We ran PBEsol on r2SCAN geometries on the recoil ejection of Cl from the surface of aminated monoclinic HfO2(001), with 3.8 bridging NH2 and 3.8 bridging OH per nm², then modified (added HCl: 0.9 per nm²) (Cl recoil perpendicular to and away from the surface, site 0.25 Å below the outermost atom, 1 Cl–Hf surface bond, cell area 1.06 nm², 0 K) (remark: not checked against measurements) and found that its rigid dissociation energy for loss of neutral Cl (no atoms relaxed) is 5.64 eV.
When the recoil ejection of Zn from the surface of fluorinated wurtzite ZnO(0001), with 5.6 bridging F per nm² (kick along the outward normal to the Zn atom, which has 3 Zn-O and 2 Zn-F bonds to the surface and lies 1.10 Å below the highest atom, 1.08 nm² cell at 0 K) is calculated with RPBE on r2SCAN geometries (remark: not checked against measurements), the rigid dissociation energy for loss of neutral Zn (no atoms relaxed) is 6.30 eV.
We ran r2SCAN meta-GGA on the recoil ejection of In from the surface of pristine InP(110) (25° off-normal (outward) kick at a random open azimuth on the In atom 0.64 Å under the highest atom, 3-fold In-P bonded to the surface, 1.47 nm² surface cell at 0 K) (remark: not checked against measurements) and found that its rigid dissociation energy for loss of neutral In (no atoms relaxed) is 5.93 eV.
We ran r2SCAN meta-GGA on the recoil ejection of H from the surface of clean Si(100)-p(2×2) (buckled dimers) + 5.1 HBr/nm² (H recoil perpendicular to and away from the surface, site 1.07 Å below the outermost atom, 1 H–Si surface bond, cell area 1.18 nm², 0 K) (remark: this method missed its lab check on differences between elements' cohesive energies) and found that its rigid dissociation energy for loss of neutral H (no atoms relaxed) is 3.58 eV.
When the recoil ejection of AlF2 from the surface of initially clean Al(110) with 4.4 F atoms added per nm² (surface-normal impulse toward the vacuum on all of AlF₂, linked to the slab by 2 Al–F bonds, its Al located 1.43 Å below the uppermost atom, 0.90 nm² cell at 0 K) is calculated with RPBE on r2SCAN geometries (remark: the same calculation in r2SCAN missed its lab check on differences between elements' cohesive energies), the unrelaxed binding energy of AlF₂ (cost of removal as a neutral unit, all atoms fixed) is 3.54 eV.
When the recoil ejection of SiCl(OH) from the surface of α-quartz SiO₂(0001) with 9.7 geminal silanols per nm², then OH replaced by Cl at 0.7 per nm² (surface-normal impulse toward the vacuum on all of SiCl(OH), linked to the slab by 2 Si–O bonds, its Si located 1.60 Å below the uppermost atom, 1.44 nm² cell at 0 K) is calculated with HSE06 on r2SCAN geometries (remark: not checked against measurements), the unrelaxed binding energy of SiCl(OH) (cost of removal as a neutral unit, all atoms fixed) is 10.71 eV.
We ran HSE06 on r2SCAN geometries on the recoil ejection of GeH from the surface of Si₀.₅Ge₀.₅(100):OH,H with OH at the Si and H at the Ge of each dimer, alternating sides of the row (collective outward surface-normal kick of GeH, 2 Ge-Ge and 1 Ge-Si substrate bonds, Ge 2.09 Å below the highest atom, 1.22 nm² cell, 0 K) (remark: not checked against measurements) and found that its unrelaxed binding energy of GeH (cost of removal as a neutral unit, all atoms fixed) is 6.04 eV.
We ran PBEsol on r2SCAN geometries on the recoil ejection of Mo from the surface of initially clean Mo(110) with 1.2 F atoms added per nm² (kick along the outward normal to Mo, 10 Mo-Mo and 1 Mo-F bonds to the surface, 1.48 Å below the highest atom, 0.84 nm² cell at 0 K) (remark: the same calculation in r2SCAN missed its lab check on differences between elements' cohesive energies) and found that its rigid dissociation energy for loss of neutral Mo (no atoms relaxed) is 8.63 eV.
When the recoil ejection of F from the surface of initially bare diamond(100), with symmetric dimers (2×1), then modified (added F: 4.0 per nm²) (primary knock-on atom F in the topmost position, 1 F–C bond to the slab, directed along the normal toward vacuum, 1.01 nm² cell, 0 K) is calculated with PBEsol on r2SCAN geometries (remark: the same calculation in r2SCAN missed its lab check on differences between elements' cohesive energies), the rigid dissociation energy for loss of neutral F (no atoms relaxed) is 5.70 eV.
We ran RPBE on r2SCAN geometries on the recoil ejection of TiO2 from the surface of initially bare TiN(100), with N replaced by O at 2.8 per nm² (TiO₂ with its shared ligands kicked outward normal to the surface, its Ti bonded to 3 surface N atoms and its O atoms making 8 bonds to surface Ti, Ti 0.22 Å under the uppermost atom, 0.71 nm², 0 K) (remark: not checked against measurements) and found that its unrelaxed binding energy of TiO₂ (cost of removal as a neutral unit, all atoms fixed) is 13.99 eV.
When the recoil ejection of Zr from the surface of monoclinic ZrO₂ (-111) slab, initially bare and then modified by exchanging O for 2 Cl (3.0 per nm²) (Zr kicked along the outward surface normal, bonded by 4 Zr-O and 2 Zr-Cl bonds, 2.35 Å beneath the topmost atom, 1.33 nm² supercell, T = 0 K) is calculated with r2SCAN meta-GGA (remark: not checked against measurements; the free atom's calculated spin isn't the real one's), the rigid dissociation energy for loss of neutral Zr (no atoms relaxed) is 22.32 eV.